We ran r²SCAN + a wind-force scattering model on the jump of one host Si atom into a neighboring Si vacancy in TaSi2 (P6222) (2.83 Å jump with fractional vector 0.32, -0.37, 0) (remark: this method missed its lab check; the calculated sign isn't robust; its sign is often wrong in transition metals) and found that its electron-wind parameter K = ρZ_wind for I ∥ jump vector, counted negative when the wind drives the atom along the electron flow is -19 micro-ohm cm.
We ran r²SCAN on an O atom (bonded to 1 Ga and 3 Zn at 1.88 to 2.33 Å) in amorphous In-Ga-Zn-O (In:Ga:Zn = 1:1:4) (defect-free, melt-quenched sample 1) (remark: such values missed their lab check; a learned potential made the glass) and found that its ¹⁷O NMR quadrupolar coupling parameter C_Q is 2.67 MHz and its EFG asymmetry parameter η is 0.33.
When Se3 Ta2 (P2_1/m) (r2SCAN-relaxed structure, b < a < c) is calculated with PBEsol + Boltzmann transport with a constant relaxation time (remark: the same calculation in r2SCAN missed its lab check on Hall coefficients for a constant mean free path; a component's sign depends on the scattering that is assumed; so anisotropic that a polycrystal's value can lie far from the mean), the ordinary Hall coefficient R_0 in the weak-field limit at 295 K, averaged over directions (negative for electron-like carriers) is 0.216 ×10⁻¹⁰ m³/C.
We ran HSE06 on vacant O site in a stack of non-crystalline ZrO2 between Pt(111) contacts (amorphous ZrO2 region, 3.9 Å away from the last atomic plane of the electrode at interface 1, bonded to 3×Zr, 9.9×10¹³ cm⁻²) (remark: one site in one model; includes another atom's leaving its site; includes a wider rearrangement of the stack; run without spin; only its sign was checked against measurements) and found that its electron injection barrier shift (positive = EWF increase) is -0.66 eV.